PBEsol run on ordered CdSe0.5Te0.5 [Pmmn] finished: theoretical bandgap energy = 0.00 eV
SCAN run on Ta2CrGe3C6 [P3m1], on the lattice of Ta2TiGe3C6 finished: theoretical bandgap energy = 0.00 eV